r2SCAN predicts that Ta6CrRu5 (space group Cmmm) has a mean Bader basin volume (Ta) of 13.8 Å³, a mean Bader basin volume (Cr) of 12.6 Å³ and a mean Bader basin volume (Ru) of 18.1 Å³. r2SCAN predicts that ZrTi4Se8 (space group R-3m) has a mean Bader basin volume (Zr) of 13.6 Å³, a mean Bader basin volume (Ti) of 10.2 Å³ and a mean Bader basin volume (Se) of 28.8 Å³. r2SCAN gives PaSc3Ru3 (space group R3m) a mean Bader basin volume (Pa) of 23.4 Å³, a mean Bader basin volume (Sc) of 11.6 Å³ and a mean Bader basin volume (Ru) of 25.1 Å³. r2SCAN+U gives YZn3Mn4O12 (space group Im-3) a mean Bader basin volume (Y) of 11.6 Å³, a mean Bader basin volume (Zn) of 9.3 Å³, a mean Bader basin volume (Mn) of 6.7 Å³ and a mean Bader basin volume (O) of 10.8 Å³.